First-principles data

formula  symmetry  method  result
ZrPtAl  No. 189  PBEsol + spin-orbit coupling  plasma energy ħω_p along a 1.9 eV; plasma energy along the c axis 4.1 eV
NiAs-type ScTe  No. 194  r2SCAN  plasma energy ħω_p along a 2.6 eV; plasma energy along the c axis 3.9 eV
Y2ScRuGa3Ge2  No. 38  r2SCAN  plasma energy ħω_p along a 2.4 eV; ħω_p,b 1.6 eV; plasma energy along the c axis 1.8 eV
L12 FeNi3  Pm-3m  PBEsol  ħω_p (majority spin) 5.4 eV; majority-spin density of states at the Fermi level 0.16 per eV per atom; e–ph coupling parameter λ_maj of majority-spin electrons 0.064; transport EPC parameter in the majority spin channel 0.062; spin-resolved plasma frequency (minority channel) 2.5 eV; density of states at the Fermi energy in the minority spin channel 0.66 per eV per atom
BaZnGe  No. 194  r2SCAN  plasma energy ħω_p along a 2.1 eV; plasma energy along the c axis 1.1 eV
L12 TiPt3  No. 221  PBEsol + spin-orbit coupling  plasma energy ħω_p 2.2 eV; rms electron speed at EF 0.34 ×10⁶ m/s; electronic density of states N(EF) for both spin directions 0.23 per eV per atom; electron–phonon coupling constant λ 0.09; λtr 0.08; phonon energy ħω where cumulative λtr(ω) reaches λtr/2 17 meV
Y3Pd20P6  No. 225  r2SCAN  plasma energy ħω_p 2.9 eV; rms electron speed at EF 0.33 ×10⁶ m/s; electron–phonon coupling-weighted log-average phonon energy ħω_log 11 meV; ħω̄_2 18 meV; electron-phonon coupling constant λ times mean square phonon energy 170 meV²; phonon energy at which the cumulative electron-phonon coupling λ(ω) reaches half its total 11 meV
Ca2Pt3ZnSi4  No. 115  PBEsol + spin-orbit coupling  plasma energy ħω_p 4.9 eV; rms electron speed at EF 0.63 ×10⁶ m/s; electronic density of states N(EF) for both spin directions 0.39 per eV per atom; electron–phonon coupling constant λ 0.53; λtr 0.55; phonon energy ħω where cumulative λtr(ω) reaches λtr/2 10 meV
Ca2IrPdZn  Imm2  r2SCAN  plasma energy ħω_p 4.3 eV; rms electron speed at EF 0.64 ×10⁶ m/s; electronic density of states N(EF) for both spin directions 0.36 per eV per atom; electron–phonon coupling constant λ 0.23; λtr 0.22; phonon energy ħω where cumulative λtr(ω) reaches λtr/2 12 meV
α-MnBi  -  PBEsol  ħω_p (majority spin) 4.8 eV; majority-spin density of states at the Fermi level 0.24 per eV per atom; e–ph coupling parameter λ_maj of majority-spin electrons 0.36; transport EPC parameter in the majority spin channel 0.38; spin-resolved plasma frequency (minority channel) 1.9 eV; density of states at the Fermi energy in the minority spin channel 0.23 per eV per atom
Nb15Ru  No. 221  r2SCAN  plasma energy ħω_p 7.1 eV; rms electron speed at EF 0.53 ×10⁶ m/s; electron–phonon coupling-weighted log-average phonon energy ħω_log 15 meV; ħω̄_2 18 meV; electron-phonon coupling constant λ times mean square phonon energy 330 meV²; phonon energy at which the cumulative electron-phonon coupling λ(ω) reaches half its total 18 meV
DyCd2  No. 191  r2SCAN  plasma energy ħω_p 5.4 eV; rms electron speed at EF 0.64 ×10⁶ m/s; electron–phonon coupling-weighted log-average phonon energy ħω_log 7.0 meV; ħω̄_2 8.5 meV; electron-phonon coupling constant λ times mean square phonon energy 48 meV²; phonon energy at which the cumulative electron-phonon coupling λ(ω) reaches half its total 6.3 meV
ScIr2In  No. 123  PBEsol + spin-orbit coupling  plasma energy ħω_p along a 2.5 eV; plasma energy along the c axis 3.6 eV
Ni3Cu  No. 123  PBEsol  plasma frequency per spin channel 3.2 eV; density of states at the Fermi level per spin 0.61 per eV per atom; λep in each spin channel 0.17; transport electron-phonon coupling constant for each spin channel 0.18
DyMgIn  No. 189  r2SCAN  plasma energy ħω_p along a 1.4 eV; plasma energy along the c axis 2.4 eV
L12 Cu3Ag  Pm-3m  r2SCAN  plasma energy ħω_p 8.5 eV; rms electron speed at EF 1.14 ×10⁶ m/s; electronic density of states N(EF) for both spin directions 0.28 per eV per atom; electron–phonon coupling constant λ 0.16; λtr 0.16; phonon energy ħω where cumulative λtr(ω) reaches λtr/2 14 meV
LaMg2Ni  No. 63  r2SCAN  plasma energy ħω_p along a 4.0 eV; ħω_p,b 2.3 eV; plasma energy along the c axis 3.0 eV
LaRuRhGa2  I-4m2  r2SCAN  plasma energy ħω_p along a 2.3 eV; plasma energy along the c axis 2.7 eV
fluorite-type ScH2  Fm-3m  r2SCAN  plasma energy ħω_p 4.8 eV; rms electron speed at EF 0.60 ×10⁶ m/s; electron–phonon coupling-weighted log-average phonon energy ħω_log 40 meV; ħω̄_2 71 meV; electron-phonon coupling constant λ times mean square phonon energy 1600 meV²; phonon energy at which the cumulative electron-phonon coupling λ(ω) reaches half its total 30 meV
hexagonal MoP  -  r2SCAN  plasma energy ħω_p 5.5 eV; rms electron speed at EF 0.67 ×10⁶ m/s; electron–phonon coupling-weighted log-average phonon energy ħω_log 29 meV; ħω̄_2 34 meV; electron-phonon coupling constant λ times mean square phonon energy 320 meV²; phonon energy at which the cumulative electron-phonon coupling λ(ω) reaches half its total 26 meV
Ba3Pd2Zn2  No. 71  r2SCAN  plasma energy ħω_p 3.1 eV; rms electron speed at EF 0.39 ×10⁶ m/s; electronic density of states N(EF) for both spin directions 0.73 per eV per atom; electron–phonon coupling constant λ 0.49; λtr 0.49; phonon energy ħω where cumulative λtr(ω) reaches λtr/2 7.7 meV
LaPdGa6  P4/mmm  r2SCAN  plasma energy ħω_p 4.7 eV; rms electron speed at EF 0.75 ×10⁶ m/s; electronic density of states N(EF) for both spin directions 0.29 per eV per atom; electron–phonon coupling constant λ 0.47; λtr 0.45; phonon energy ħω where cumulative λtr(ω) reaches λtr/2 11 meV
Mg4IrCu  No. 97  r2SCAN  plasma energy ħω_p 2.6 eV; rms electron speed at EF 0.52 ×10⁶ m/s; electronic density of states N(EF) for both spin directions 0.18 per eV per atom; electron–phonon coupling constant λ 0.12; λtr 0.12; phonon energy ħω where cumulative λtr(ω) reaches λtr/2 15 meV
YZnGe  P63/mmc  r2SCAN  plasma energy ħω_p 2.7 eV; rms electron speed at EF 0.57 ×10⁶ m/s; electronic density of states N(EF) for both spin directions 0.17 per eV per atom; electron–phonon coupling constant λ 0.19; λtr 0.19; phonon energy ħω where cumulative λtr(ω) reaches λtr/2 16 meV